We ran HSE06 on substitutional Pb on the Hf site in monoclinic hafnium(IV) oxide (net spin 0 μB at charge 0 and 1 μB at charge -1) (remark: one charge is never the lowest (negative U); the host also self-traps holes; such energies were too low in their lab check) and found that its vertical emission energy if radiative (hole capture at charge -1) is 2.21 eV and its vertical photoionization energy (hole release from charge 0) is 4.55 eV. When a vacant N site complexed with substitutional Ge on the Si site in β-trisilicon tetranitride (P6₃/m) (on the N site with 3 Si neighbours at a mean 1.73 Å, net spin 0 μB at charge +1 and 1 μB at charge 0, in a metastable form at charge +1) is calculated with r²SCAN (remark: such energies were too low in their lab check), the vertical emission energy if radiative (electron capture at charge +1) is 2.09 eV, the vertical photoionization energy (electron release from charge 0) is 3.99 eV, the vertical emission energy if radiative (hole capture at charge 0) is 0.99 eV and the vertical photoionization energy (hole release from charge +1) is 2.90 eV.